DFT results

| Compound | Space group | Case | Functional | Calculated band gap [eV] |
|---|---|---|---|---|
| SnCu3CdMg | P63mc | at the lattice parameters of MgCdCu3Ga | HSE06 | 0.0 |